First-principles data

r2SCAN molecular dynamics run on bare Cu(100), recoil ejection of Cu from the surface, kick 25° from the outward normal at a random open azimuth to the Cu atom, which has 8 Cu-Cu bonds to the surface and is outermost, 1.01 nm² cell at 0 K, one trajectory after a recoil of 6.872 eV (remark: may be off, as the trajectory didn't conserve energy well) finished: restoring force F acting on the recoiling Cu atom at 12.98 fs = 1.13 eV/Å, restoring force F acting on the recoiling Cu atom at 25.57 fs = 1.24 eV/Å, restoring force F acting on the recoiling Cu atom at 38.93 fs = 1.45 eV/Å, restoring force F acting on the recoiling Cu atom at 55.57 fs = 1.53 eV/Å, restoring force F acting on the recoiling Cu atom at 73.52 fs = 1.58 eV/Å, restoring force F acting on the recoiling Cu atom at 92.99 fs = 1.39 eV/Å